Computed values

a bilayer of boron phosphide on WSSe (Se-W-S from the bottom) in AbA Ab stacking, sites lettered from the bottom, anions in capitals, strained to a common lattice | rev-vdW-DF2 (remark: not checked against measurements) | electrostatic potential difference (vacuum above minus vacuum below): -642.9 mV
substitutional As at the Ti site 3.8 Å below the Si/Ti-terminated Ti₅Si₃(0001) surface | RPBE on rescaled rev-vdW-DF2 geometries (remark: the same calculation in rev-vdW-DF2 missed its lab check on pure metals) | substitutional impurity formation energy (μ_As set by gaseous AsH₃ minus 3/2 H₂, μ_Ti by bulk solid Ti): 1.97 eV